Calculated properties

Formula	Space group	Case	Theory	DOS within ~0.4 eV of EF [states/eV per atom]
omega-titanium	-	substitutional Pd impurity (PdTi) (11-fold site), 1 in 36	HSE06 hybrid DFT	0.672
Al₄NiRhIr₂	#99	neutral Ni antisite on the Ir site (NiIr) (8-fold site), 32-atom cell	DFT-LDA	0.356